A (110) film of PdAl (about 9 Å thick, with Ca for the outermost Al) was studied in PBEsol, where its calculated electronic band gap equals 0.00 eV.